First-principles data

| Compound | Symmetry | Case | Theory | Remark | Result |
|---|---|---|---|---|---|
| HfO2 (hafnium oxide) | Pca2_1, orthorhombic | Ta on the Hf site next to N on the O site, ground-state configuration in each charge state | HSE06 | not checked against measurements | Ω_rel at q = 0 -1.7 Å3; slope of the defect formation energy versus biaxial strain in the (001) plane (tensile positive) for charge state 0 39 meV/%; formation energy change per unit tensile strain under [100] uniaxial stress, defect charge 0 7 meV/% |
| a single Ag adatom on Ni(100) | - | - | r2SCAN+rVV10 | this method missed its lab check on metal adatoms | E_ads (vs. isolated atom, negative = bound) -3.096 eV |
| V_Si near the interface of Si0.75Ge0.25 grown pseudomorphically on Si(001) | - | located in Si, interface 1 at a distance of 3.4 Å | HSE06 | one site in one model; one charge is only metastable; this method missed its lab check | Et − Ev (+2/+1), Si0.75Ge0.25 -0.16 eV |
| HfZrO4 | Pc | Rh on Hf's site, polar orthorhombic phase, Hf and Zr in alternate (001) planes, charge -2, spin 1/2, about C1 symmetry, nucleus: Zr with 7 O at 1.96 to 2.29 Å, 3.49 Å from the atom with the most spin | HSE06 | hardly checked against measurements for such a metal; the isotropic part is numerically unsure by about 3 MHz; the isotropic part lacks core polarization | isotropic hyperfine parameter a for zirconium-91 1.29 MHz |
| carbon at an interstitial site near the interface of nitrided SiO2 with the polar basal faces of 4H-SiC | - | 0.6 Å into the amorphous SiO2 from interface 2, the C face, (000-1), of 4H-SiC against nitrided SiO2, bonded to 2 C at charge +2, bonded to 1 C + 3 Si at charge -2 | HSE06 | one site in one model; one charge is only metastable; includes a wider rearrangement of the stack; its rebonding leaves an atom further out short of a bond; the defect moves or rebonds away from this site; not converged with the cell's size; its depth differs with its charge; this method missed its lab check | trap energy ET − EV for the 0/-1 transition, with EV of 4H-SiC 3.95 eV; 0/-1 transition level below the CBM of 4H-SiC -0.81 eV; Fermi level above the amorphous SiO2 VBM at which charge states 0 and -1 have equal formation energy 6.23 eV; EC − Et (0/-1, a-SiO2) 1.25 eV |
| AuAl2 | Fm-3m | Li migration by the vacancy mechanism, on Al's site, paired with a vacancy of Al | PBEsol on r2SCAN geometries | not checked against measurements | binding energy of the solute–vacancy pair (positive values mean binding) 0.13 eV |
| ordered Sc0.125Al0.875N | Cm, monoclinic | Au interstitial, ordered phase of the alloy | r2SCAN with HSE06 band edges | a lower state may be missing; a charge may not be stable; the carriers may be the host's own; a further charge may be stable | max. stable charge state q 3 e |
| Si(100)-(2×1), with one NH2 and one H on each dimer, and every NH2 on the same side of the row | - | etch step (*Si)2(*SiH)Si(NH2) + HCl(g) → (*Si)2(*SiH)SiCl + NH3(g) (HCl replacing NH2), 1.18 nm² cell | HSE06-D3(BJ)//r2SCAN+rVV10 | r2SCAN+rVV10 missed its lab check on barriers; a higher saddle may lie on the way; a proton is already shared or passed in the adsorbed state; the saddle covers only a later part of the step | barrier height ΔE‡ above the adsorbed pre-reaction complex 0.38 eV |
| a-In–Ga–Zn–O with cation ratio In:Ga:Zn = 5:1:3 | - | H atom (neighbours In at 1.86 Å (which has 5 O), Zn at 1.97 Å (3 O); nearest O at 2.82 and 2.92 Å) at an O vacancy holding two H (charge +2; as one H on metal and a hydroxyl; the missing O was bonded to 2 In and 2 Zn; nearest metals In at 1.9 Å, Zn at 2.1 Å, Zn at 2.2 Å, In at 2.6 Å and Zn at 3.7 Å) | HSE06 on r2SCAN geometries | such values missed their lab check, which had only other elements; a learned potential made the glass | ²H quadrupolar coupling constant (C_Q) 0.050 MHz; η (EFG) 0.10 |
| ordered Mg0.25Zn0.75Se | P-43m, cubic | Ag interstitial, ordered alloy, at the chemical-potential limit that minimizes the defect formation energy, μ_Ag = 0 eV referenced to the element | r2SCAN with HSE06 band edges + a hydrogenic model with r2SCAN's band mass | a lower state may be missing; not checked against measurements | formation energy at the VBM for charge state 0 2.74 eV |
| stack of α-In2Se3-type In2S3 (fourfold side down), α-In2Se3-type In2S3 (fourfold side down) and α-In2Se3-type In2S3 (fourfold side up) (bottom to top) in AbBcA BcCaB CbAaC stacking | - | stacking notation starts at the bottom, capitals mark anions | rev-vdW-DF2 | not checked against measurements; rough, as the gap is nearly or fully closed; this method probably binds layers somewhat too strongly | binding energy per pair of adjacent layers 16.70 meV Å⁻² |
| GaN(10-10) with one OH on each top Ga and one H on each top N, after adsorption of 6.1 HCl per nm² | - | A = 0.99 nm² per surface cell | r2SCAN+rVV10 | a rebuilt layer, which a real surface needn't reach | Bader charge before modification (mean), lifted surface Ga bonded to 2 added Cl 1.75 e; mean net Bader charge after modification, lifted surface Ga atoms bonded to 2 added Cl atoms 1.82 e |
| hydroxylated wz-ZnO(0001) (5.6 μ-OH nm⁻²) | - | surface O atom (bonded to H and Zn, and to Zn of the adsorbate; donating an H bond to O; 0.7 Å above the adsorbate-free surface's top heavy atom) beside the adsorbed product of the step O-ZnMe* + H2O → O-Zn(OH)* + CH4 (earlier: ZnMe2 binds at O-H and loses Me as CH4), adsorbed at an areal density of 0.92/nm² | r2SCAN on r2SCAN+rVV10 geometries | the slab has an unscreened polarization field; the product may have lower forms | ground-state q_Bader(O) -1.32 e; atoms-in-molecules (AIM) charge on O with the core vacancy present and its charge counted -0.84 e |
| reaction SiH3CH3* → CH3* + SiH3* on Si-terminated C54-TiSi2(111) precovered with 3.7 N(CH3)2 per nm² | - | lateral cell area: 1.36 nm² | r2SCAN+rVV10//rev-vdW-DF2 | the same calculation in rev-vdW-DF2 missed its lab check on clean surfaces' barriers; the layer rearranges into a higher form than its reference, and a lower one may exist; it binds differently on the clean surface | transition-state energy relative to that on the clean surface, both referenced to the gas phase 1.28 eV |
| alpha-alumina | - | H interstitial next to F on the O site, N↑ − N↓ equivalent to 0 μB at q = +2 and 1 μB at q = +1, higher-lying local minimum at q = +2 | HSE06 | one charge is never the lowest (negative U); the pair isn't bound at some charges; such energies were too low in their lab check | vertical excitation energy from the defect level to the CBM, initial charge state +1 6.93 eV; vertical luminescence energy for valence-band hole capture, initial defect charge +1 1.18 eV |
| chemisorbed O atom on cyclopentadienyl-modified Mo(321) (2.4 ligands/nm²) | - | lateral cell area: 1.67 nm² | rev-vdW-DF2 | this method missed its lab check on clean surfaces; the layer has a lower arrangement that the search missed; the clean surface's cell may differ in width | shift in adsorption energy vs. the clean surface (positive if weaker) 0.08 eV |